Computed values

| formula | system | method | remark | E<sub>b</sub>(F) referenced to F interstitial 3.8 Å inside a-SiO<sub>2</sub>, bound > 0, E<sub>F</sub> = E<sub>C</sub> of a-InGaZnO<sub>4</sub> [eV] |
|---|---|---|---|---|
| O-deficient site (V_O) with added F close to the a-SiO<sub>2</sub>/a-InGaZnO<sub>4</sub> interface | d<sub>int</sub> = 0.1 Å (in a-SiO<sub>2</sub>, from interface #2) | HSE | one site in one model; not checked against measurements | 2.82 |